First-principles data

compound & system & theory & remark & overall ΔE per removed atom [eV] \\
\hline
surface-fluorinated α-Al2O3(0001), 15.3 F nm⁻² & reaction Al* + 3 F* + 2 Hacac(g) → Al vacancy + AlF(acac)2(g) + 2 HF(g) at a top Al atom (originally bonded to 3 O and 3 F), 1.37 nm² slab cell & rev-vdW-DF2//r2SCAN+rVV10 & r2SCAN+rVV10 missed its lab check on which materials etch & 3.14 \\